Simulation summary

formula & case & theory & remark & ¹⁷O isotropic hfcc [MHz] & ¹⁷O HFC tensor principal value of least magnitude [MHz] & principal ¹⁷O HFCC (middle in magnitude) [MHz] & largest-magnitude principal value of the ¹⁷O hyperfine tensor [MHz] \\
\hline
InGaZnO4 (amorphous, quench rate = 3 K/ps) & O atom (neighbours Ga at 1.85 Å (which has 2 O), Zn at 2.00 Å (4 O), In at 2.20 Å (6 O), In at 2.36 Å (6 O); 3.06 Å from the defect) at an O vacancy holding one H (charge 0; as H on metal; the missing O was bonded to 2 In and 1 Ga; nearest metals Ga at 1.7 Å, In at 2.0 Å, In at 2.4 Å, Ga at 3.3 Å and Zn at 3.4 Å) & DFT-r2SCAN & not checked against measurements; a learned potential made the glass; it may ionize in a larger cell; this form is never the stable one in HSE06 & -49.7 & -40.0 & -40.3 & -68.6 \\